Computed values

GeSn3O8 [Cmmm, no. 65] by DFT-PBEsol -> formation enthalpy -1.75 eV/atom
TiHfSi4 [Amm2, no. 38] by DFT-PBEsol -> formation enthalpy -0.67 eV/atom
NiAg7 [Cmmm] by LAK (remark: doubtful: it includes the strain energy of another functional's geometry) -> formation enthalpy 0.16 eV/atom
Hf2CaSrO6 [P4/mmm, no. 123] by DFT-PBEsol (remark: doubtful: it includes the strain energy of another functional's geometry) -> formation enthalpy -3.47 eV/atom
AlGe2TaO6 [P4/mmm, no. 123] by SevenNet-l3i5 (machine-learned potential) -> formation enthalpy -1.94 eV/atom
BiCd2AsSe6 [P31m, no. 157] by DFT (LDA) (remark: doubtful: it includes the strain energy of another functional's geometry) -> formation enthalpy -0.12 eV/atom
Ir2Co2Mg2O9 [P-3c1, no. 165] by PBE+U -> formation enthalpy -1.70 eV/atom
Hg2PbS2Se [P3m1, no. 156] by DFT-PBE -> formation enthalpy -0.21 eV/atom
YAlPb [Cmcm] by WC (remark: doubtful: it includes the strain energy of another functional's geometry) -> formation enthalpy -0.39 eV/atom
MoHf2SnS8 [P3m1, no. 156] by PET-MAD-S 1.6 (machine-learned potential) (remark: doubtful: it includes the strain energy of another functional's geometry) -> formation enthalpy -1.16 eV/atom
Gd5Ni2Al2 [Pbam] by PBE+U -> formation enthalpy -0.36 eV/atom
NbSe2F [Amm2, no. 38] by SevenNet-l3i5 (machine-learned potential) -> formation enthalpy -1.11 eV/atom
MgZn4Te5 [R3m] by DFT-PBE -> formation enthalpy -0.54 eV/atom
CdPbF4 [P4/mmm, no. 123] by DFT-PBE -> formation enthalpy -2.27 eV/atom
Al8P2As3Sb3 [P3m1] by MACE-MPA-0 (machine-learned potential) -> formation enthalpy -0.35 eV/atom
Pb5Zr3Hf2O15 [R3m] by DFT (LDA) (remark: doubtful: it includes the strain energy of another functional's geometry) -> formation enthalpy -2.79 eV/atom